{"compound": "cubic double perovskite barium magnesium tungstate", "system": "ε = -4.5% along [001], all other strain components zero", "method": "MACE-MPA-0 (machine-learned potential)", "lowest zone-center optical phonon frequency (negative if imaginary) [1/cm]": 112.1}
{"compound": "Y₃ScAu₄", "space_group": "Im3̄m", "method": "PBE", "lowest zone-center optical phonon frequency (negative if imaginary) [1/cm]": -26.14}